{"formula": "La4Ga2N", "sg": "C2/m", "xc": "r2SCAN", "resistivity times mean free path along worst axis [×10⁻¹⁶ Ω m²]": 52.2}
{"formula": "Mg2Zr2GaAl", "sg": "P-6m2", "xc": "r2SCAN", "resistivity times mean free path along worst axis [×10⁻¹⁶ Ω m²]": 39.7}
{"formula": "LaYCuSi3", "sg": "Fmmm", "xc": "r2SCAN", "resistivity times mean free path along worst axis [×10⁻¹⁶ Ω m²]": 34.1}
{"formula": "Sr3Al2Sn3", "sg": "Cmcm", "xc": "r2SCAN", "resistivity times mean free path along worst axis [×10⁻¹⁶ Ω m²]": 157}
{"formula": "MgZnAl", "sg": "P-62m", "xc": "r2SCAN", "resistivity times mean free path along worst axis [×10⁻¹⁶ Ω m²]": 11.4}
{"formula": "AgIn2GaSn", "sg": "P4/nmm", "xc": "r2SCAN", "resistivity times mean free path along worst axis [×10⁻¹⁶ Ω m²]": 18.1}
{"formula": "HfZrPt2Cu2In2", "sg": "P-4m2", "xc": "r2SCAN", "resistivity times mean free path along worst axis [×10⁻¹⁶ Ω m²]": 23.0}
{"formula": "ZrTaMo2", "sg": "Imm2", "xc": "r2SCAN", "resistivity times mean free path along worst axis [×10⁻¹⁶ Ω m²]": 13.9}
{"formula": "Hf2Mn3Ge", "sg": "R-3m", "xc": "r2SCAN", "resistivity times mean free path along worst axis [×10⁻¹⁶ Ω m²]": 16.2, "spin polarisation of current [%]": 24}
{"formula": "Cr2RhC", "sg": "R3m", "xc": "r2SCAN", "resistivity times mean free path along worst axis [×10⁻¹⁶ Ω m²]": 18.8}
{"formula": "La2CuGa3", "sg": "Fmmm", "xc": "r2SCAN", "resistivity times mean free path along worst axis [×10⁻¹⁶ Ω m²]": 29.0}
{"formula": "MgTiAu6", "sg": "C2/m", "xc": "r2SCAN", "resistivity times mean free path along worst axis [×10⁻¹⁶ Ω m²]": 31.3}